Calculated properties

FeP3O9 (P212121); r²SCAN+U shifted to the HSE06 gap; refractive index na at 589 nm: 1.71; b-axis refractive index at 589 nm: 1.72; refractive index nc at 589 nm: 1.71
Cs2SrI4 (C2/m, No. 12); r²SCAN+rVV10; E_f: -1.87 eV atom⁻¹